{"compound": "CsKIn2F6", "space_group": "R3", "method": "LDA", "remark": "doubtful", "electron effective mass m* [m₀]": 0.67}
{"compound": "C2H8MgN2O4S2", "space_group": "P21/c", "system": "pressurized to 2 GPa", "method": "r²SCAN+D3(BJ)", "electron effective mass m* [m₀]": 1.63}
{"compound": "Cs4Ge2Cl4IBr3", "space_group": "Amm2", "method": "HSE06", "electron effective mass m* [m₀]": 0.29}
{"compound": "MgAgAs-type TiPtGe", "system": "[001]–[110] shear strain: +3.6%", "method": "optB88-vdW", "remark": "doubtful", "electron effective mass m* [m₀]": 0.57}
{"compound": "AlBN2", "space_group": "P3m1", "method": "r2SCAN", "electron effective mass m* [m₀]": 0.49}
{"compound": "Nb2Fe3Sn2", "space_group": "R3m", "method": "BEEF-vdW", "electron effective mass m* [m₀]": 0.39}
{"compound": "6H-SiC", "experiment": "electron mass = 0.61 m_e (6H)", "method": "HSE06", "electron effective mass m* [m₀]": 0.55}
{"compound": "CSe2", "space_group": "P42/mnm", "system": "pressurized to 1 GPa", "method": "LDA", "remark": "doubtful", "electron effective mass m* [m₀]": 0.82}
{"compound": "Rb3CoH6", "space_group": "Fm-3m", "method": "AM05", "electron effective mass m* [m₀]": 0.67}
{"compound": "CH8N4O4S", "space_group": "P-1", "system": "pressurized to 2 GPa", "method": "rVV10", "remark": "doubtful", "electron effective mass m* [m₀]": 4.33}
{"compound": "Li2RaGeSe4", "space_group": "I-42m", "system": "-2.4% uniaxial strain along [100], other dimensions held", "method": "r2SCAN", "electron effective mass m* [m₀]": 0.41}
{"compound": "KGaBr6", "space_group": "P1", "method": "PBEsol", "remark": "doubtful", "electron effective mass m* [m₀]": 1.93}